gaseous WHCl (name: chlorohydridotungsten) was studied in ωB97X-D3(BJ), where its zero-point vibrational energy (ZPVE) equals 0.173 eV.
gaseous Hnacnac (name: N,N'-dimethyl-2,4-pentanediimine (enamine)) was studied in ωB97X-D3(BJ), where its zero-point vibrational energy (ZPVE) equals 5.580 eV.
Within ωB97X-D3(BJ), gaseous GaMe(OtBu)⁻ (singlet, anion of: (tert-butoxo)(methyl)gallium) is found to have a zero-point vibrational energy (ZPVE) of 4.324 eV.
gaseous CuCp(OH2) (name: aqua(cyclopentadienyl)copper) was studied in ωB97X-D3(BJ), where its zero-point vibrational energy (ZPVE) equals 2.921 eV.
Within ωB97X-D3(BJ), gaseous IrF2Cl (name: chlorodifluoroiridium) is found to have a zero-point vibrational energy (ZPVE) of 0.147 eV.
Within ωB97X-D3(BJ), gaseous SiH2Et2⁺ (doublet, cation of: diethylsilane) is found to have a zero-point vibrational energy (ZPVE) of 3.961 eV.
gaseous Al(SiMe3)Cl (name: chloro(trimethylsilyl)aluminium) was studied in ωB97X-D3(BJ), where its zero-point vibrational energy (ZPVE) equals 3.087 eV.
gaseous InMe2(OAc) (name: (acetato)dimethylindium) was studied in ωB97X-D3(BJ), where its zero-point vibrational energy (ZPVE) equals 3.345 eV.
Within ωB97X-D3(BJ), gaseous GeH2(NCMe) (name: (acetonitrile)dihydridogermanium) is found to have a zero-point vibrational energy (ZPVE) of 1.658 eV.
gaseous CFClBr⁻ (singlet, anion of: bromochlorofluoromethyl radical) was studied in ωB97X-D3(BJ), where its zero-point vibrational energy (ZPVE) equals 0.171 eV.
gaseous Mo(acac)⁺ (quintet, cation of: (acetylacetonato)molybdenum) was studied in ωB97X-D3(BJ), where its zero-point vibrational energy (ZPVE) equals 3.088 eV.
gaseous Ag(C2H4)⁺ (singlet, cation of: (ethylene)silver) was studied in ωB97X-D3(BJ), where its zero-point vibrational energy (ZPVE) equals 1.457 eV, its harmonic frequency of the softest vibrational mode equals 241 cm^-1 and its highest vibrational frequency in the harmonic approximation equals 3258 cm^-1.
Within ωB97X-D3(BJ), gaseous ZrCl3(acac)⁻ (doublet, anion of: (acetylacetonato)trichlorozirconium) is found to have a zero-point vibrational energy (ZPVE) of 3.120 eV.
Within ωB97X-D3(BJ), gaseous Hf(CF3)(OMe)3⁻ (doublet, anion of: trimethoxo(trifluoromethyl)hafnium) (remark: the ion is at best metastable) is found to have a zero-point vibrational energy (ZPVE) of 3.673 eV.
gaseous Ni(NH2) (name: amidonickel) was studied in ωB97X-D3(BJ), where its zero-point vibrational energy (ZPVE) equals 0.634 eV.
gaseous Ga(allyl) (name: (allyl)gallium) was studied in ωB97X-D3(BJ), where its zero-point vibrational energy (ZPVE) equals 1.874 eV.
gaseous Cr(OH)2⁺ (quartet, cation of: dihydroxochromium) was studied in ωB97X-D3(BJ), where its zero-point vibrational energy (ZPVE) equals 0.713 eV, its harmonic frequency of the softest vibrational mode equals 126 cm^-1 and its highest vibrational frequency in the harmonic approximation equals 3826 cm^-1.
gaseous Si2HCl5⁻ (doublet, anion of: pentachlorodisilane) was studied in ωB97X-D3(BJ), where its zero-point vibrational energy (ZPVE) equals 0.469 eV, its harmonic frequency of the softest vibrational mode equals 25 cm^-1 and its highest vibrational frequency in the harmonic approximation equals 2200 cm^-1.
Within ωB97X-D3(BJ), gaseous SnF3I⁻ (doublet, anion of: trifluoroiodotin) is found to have a zero-point vibrational energy (ZPVE) of 0.148 eV, a harmonic frequency of the softest vibrational mode of 47 cm^-1 and a highest vibrational frequency in the harmonic approximation of 560 cm^-1.
gaseous P(vinyl)3⁺ (doublet, cation of: trivinylphosphine) was studied in ωB97X-D3(BJ), where its zero-point vibrational energy (ZPVE) equals 3.537 eV.
Within ωB97X-D3(BJ), gaseous CH2=CMeCOOMe⁺ (doublet, cation of: methyl methacrylate) is found to have a zero-point vibrational energy (ZPVE) of 3.314 eV.
Within ωB97X-D3(BJ), gaseous SiH3O⁺ (singlet, rearranged, cation of: siloxy radical) is found to have a zero-point vibrational energy (ZPVE) of 0.824 eV, a harmonic frequency of the softest vibrational mode of 568 cm^-1 and a highest vibrational frequency in the harmonic approximation of 3836 cm^-1.
Within ωB97X-D3(BJ), gaseous MoHCl3⁻ (quartet, anion of: trichlorohydridomolybdenum) is found to have a zero-point vibrational energy (ZPVE) of 0.247 eV, a harmonic frequency of the softest vibrational mode of 26 cm^-1 and a highest vibrational frequency in the harmonic approximation of 1928 cm^-1.
Within ωB97X-D3(BJ), gaseous TaMe4⁻ (triplet, anion of: tetramethyltantalum) is found to have a zero-point vibrational energy (ZPVE) of 3.662 eV.